[HSE06] triclinic MnCo₅MgO₁₂ [No. 1]: max. abs. magnetic moment per Mn atom (within atomic spheres) = 2.61 Bohr magnetons, max. abs. magnetic moment per Co atom (within atomic spheres) = 1.04 Bohr magnetons
[HSE06] AgMo3O4(PO4)3 [P-1]: max. abs. magnetic moment per Mo atom (within atomic spheres) = 0.41 Bohr magnetons